According to CCSD(T)//ωB97X-D3(BJ), the gas-phase dissociative electron attachment e⁻ + GeHMe → GeMe + H⁻ (remark: not checked against measurements) has a reaction threshold energy from thermochemistry at 0 K of 2.19 eV.

At the PBEsol level, In-substituted wurtzite GaN (33.3% cation-site substitution) ((0001) film, biaxial strain ε = +3%, one quasi-random cation arrangement in a Ga$_{32}$In$_{16}$N$_{48}$ cell) (remark: the same calculation in HSE06 missed its lab check) shows a calculated VBM–CBM gap (counting any defect levels) of 0.69 eV.

At the r²SCAN level, an O atom (bonded to 3 Ga; 2.35 Å from the defect) at interstitial H (charge -1; as H on metal; nearest metals Ga at 1.7 Å, Zn at 1.8 Å, Ga at 2.2 Å, Ga at 2.6 Å and In at 3.5 Å) in amorphous In-Ga-Zn-O (In:Ga:Zn = 1:3:6) (remark: not checked against measurements; a learned potential made the glass; usually not the lowest form at this charge; without the cell's charged background, about 0.2 eV higher per unit of positive charge; with the core hole its sign may differ) shows an O 1s XPS binding energy shift (initial-state approximation) referenced to the mean of all O sites in the defect-free film of 0.26 eV and an initial-state contribution to the O 1s binding energy shift, referenced to the same atom with no defect present of -0.37 eV.

According to LDA on r²SCAN+rVV10 geometries, Y substituting for Hf paired with an O vacancy at the 180° domain wall on (100) in polar orthorhombic (Pca2₁) HfO$_{2}$ (tetragonal mode preserved across the wall, polar layers in registry, q = +1, defect pair at (0.5, 0, 0.5) and (0.25, -0.25, 0.75) in the nonpolar parent cell, 3-fold coordinated O site, one pair per 51 Å² of wall) (remark: not checked against measurements; the wall slides freely from some places; the fixed cell favours places midway through a step; uncorrected for its images' field, which can attract the wall) has a defect-to-DW binding energy (positive means attraction) of 0.563 eV.

According to r²SCAN, P on N's site in β-Si3N4 in P63/m (charge +2, on the N site with 3 Si at 1.73 Å) (remark: such values missed their lab check) has an initial-state N 1s core-level binding energy shift relative to the pristine crystal for an atom 1.8 Å from the defect center of 3.87 eV, a N 1s binding-energy shift from the defect-free crystal in the initial-state approximation (average of 3 atoms 2.8 Å from the defect center) of 1.15 eV, a N 1s binding-energy shift from the defect-free crystal in the initial-state approximation (average of 3 atoms 3.0 Å from the defect center) of 1.02 eV, a N 1s binding-energy shift from the defect-free crystal in the initial-state approximation (average of 3 atoms 3.2 Å from the defect center) of 1.19 eV and an initial-state N 1s core-level binding energy shift relative to the pristine crystal for an atom 3.3 Å from the defect center of 1.37 eV.

At the r²SCAN ΔSCF on r²SCAN+rVV10 geometries level, an N atom (bonded to 2 C and Zr; N-C 1.45 Å, N-Zr 2.11 Å) of intact adsorbed ZrCp(NMe2)3 on O-covered Ir(111) (0.25 ML, fcc sites, 2×2) (surface concentration Γ = 0.98 nm⁻²) (remark: not checked against measurements; the hole is probably overscreened in this small cell; a charge-transfer final state, so the main line may lie higher) shows a N 1s core-electron binding energy shift ΔCEBE relative to N with 2 C and Zr as bonded neighbours in ZrCp(NMe2)3 vapour, after adding the work function of the surface without the adsorbate of 0.35 eV and a final-state (screening) part of the N 1s shift (relative to N bonded to 2 C and Zr in gaseous ZrCp(NMe2)3, after adding the adsorbate-free surface's work function) of -1.42 eV.

According to r²SCAN, an O atom (bonded to 2 In and 1 Ga; to 3 In and 1 Ga without the defect; 3.63 Å from the defect) at an O vacancy holding two H (charge 0; as two H on metals; the missing O was bonded to 3 In and 1 Ga; nearest metals In at 2.2 Å, In at 2.2 Å, In at 2.2 Å, Ga at 2.3 Å and In at 3.1 Å) in amorphous In-Ga-Zn oxide (In:Ga:Zn = 4:1:1) (remark: such values missed their lab check; a learned potential made the glass) has a ¹⁷O QCC (C_Q) of 2.90 MHz and a quadrupole asymmetry parameter η of 0.59.

At the rev-vdW-DF2 level, the elementary step cyclo[C(CHC)CH(O)CHCCHCH]* → cyclo[C(CHC)CH(O)CHCCCH]* + H* on the Ru(10$\bar{1}$1) surface (remark: not checked against measurements) shows an energy change of the surface reaction, each species adsorbed on its own of 0.00 eV.